DFT results

compound, space group, system, method, work function Φ [eV]
Sn₂Rh₂Sr(100) surface, No. 129, 9.0 Å thick film, optPBE-vdW, 3.96